First-principles data

According to a learned potential (on structures that it relaxed and DFT didn't), Sn$_{2}$TiO$_{4}$ (P4$_{2}$/mbc) (ion: O, by: vacancy, directions: 3) has a migration barrier for O by vacancies in all three directions, by a learned potential of 1.19 eV. At the a learned potential (on structures that it relaxed and DFT didn't) level, BaGe2O5 (Cmce) (ion: O, by: vacancy, directions: 3) shows a migration barrier for O by vacancies in all three directions, by a learned potential of 2.72 eV. At the a learned potential (on structures that it relaxed and DFT didn't) level, Ta$_{2}$MgBa$_{3}$O$_{9}$ (P$\bar{3}$m1) (ion: O, by: vacancy, directions: 3) shows a migration barrier for O by vacancies in all three directions, by a learned potential of 1.93 eV. According to a learned potential (on structures that it relaxed and DFT didn't), inverse spinel SnZn$_{2}$O$_{4}$ (P4$_{1}$22) (ion: O, by: vacancy, directions: 3) has a migration barrier for O by vacancies in all three directions, by a learned potential of 1.71 eV.